Q: What does PET-OMat-S (machine-learned potential) give for the (110) surface of RuNiAl3 (I4mm) (6.5 Å film)?
A: The surface energy σ is 1.60 J/m2.

Task: estimate the RPBE result for a HfSi4Ti(110) slab (F222, No. 22) (thickness t = 4.3 Å) (remark: doubtful: it includes the strain energy of another functional's geometry).
Answer: surface energy σ 1.77 J/m2

Task: estimate the GGA-PBEsol result for a Ge2LaNi2(100) slab (I4/mmm, No. 139) (thickness t = 8.3 Å).
Answer: surface energy σ 1.41 J/m2

Q: What does GGA-PBE give for a BiSb(11-20) slab (R3m, No. 160) (thickness t = 11.2 Å)?
A: The surface energy σ is 0.38 J/m2.

Task: estimate the RPBE result for a GaInN2(010) slab (Cm, No. 8) (thickness t = 5.0 Å) (remark: doubtful: it includes the strain energy of another functional's geometry).
Answer: surface energy σ 1.40 J/m2

Q: What does PET-OMAD-S (machine-learned potential) give for an epsilon-NTa(10-10) slab (P-62m, No. 189) (thickness t = 7.5 Å)?
A: The surface energy σ is 2.49 J/m2.

Q: What does DFT-LDA give for an AlRh3(0001) slab (P63/mmc, No. 194) (thickness t = 4.3 Å) (remark: doubtful: it includes the strain energy of another functional's geometry)?
A: The surface energy σ is 2.47 J/m2.

Q: What does GGA-PBEsol give for an anti-NiAs-type NNb(10-10) slab (thickness t = 5.2 Å) (remark: doubtful: it includes the strain energy of another functional's geometry)?
A: The surface energy σ is 2.42 J/m2.

Q: What does GGA-PBEsol give for an α-quartz O2Si(0001) slab (P3121, No. 152) (thickness t = 7.4 Å) (remark: doubtful: it includes the strain energy of another functional's geometry)?
A: The surface energy σ is 2.29 J/m2.
Measurements on O2Si (quartz, P3121) find a mean surface energy of 0.78 J/m² (powder).

Task: estimate the WC result for a NiAs-type CrTe(11-20) slab (P63/mmc, No. 194) (thickness t = 6.2 Å) (remark: doubtful: it includes the strain energy of another functional's geometry).
Answer: surface energy σ 0.70 J/m2

Q: What does revPBE+U give for a γ-BrCu(110) slab (thickness t = 3.9 Å) (remark: doubtful: it includes the strain energy of another functional's geometry)?
A: The surface energy σ is -0.05 J/m2.

Task: estimate the PET-MAD-S 1.6 (machine-learned potential) result for a ClHLi2(11-20) slab (R-3m, No. 166) (thickness t = 15.0 Å).
Answer: surface energy σ 0.29 J/m2